Ca4Bi4O8IBr3 (space group #8), (010) biaxial strain, ε = -1% | r2SCAN | a-axis lattice constant: 11.26 Å | lattice constant b: 11.28 Å | lattice parameter c: 6.912 Å | ρ: 6.153 g/cc | nearest-neighbor distance averaged over all atoms: 2.479 Å | minimum distance from Ca to its nearest neighbors: 2.315 Å
WHfS2Te2 (space group #164), under 4.5 GPa pressure | LDA | calculated Eg: 0.00 eV
LuZr4TiGe4 (space group P4/m) | PBEsol | mean density of states in a window of roughly ±0.2 eV centred on EF: 0.939 states/eV per atom | VRH shear modulus G: 78.10 GPa | modulus of elasticity (Hill average): 194.0 GPa | single-crystal elastic constant C11: 229.3 GPa | single-crystal elastic constant C12: 70.26 GPa | single-crystal elastic constant C13: 85.15 GPa
cubic perovskite potassium nickel trifluoride | HSE06 | largest local spin magnetic moment μ_spin: 1.760 μ_B [measured: ordered moment = 2.2 μB (perovskite, for Ni)]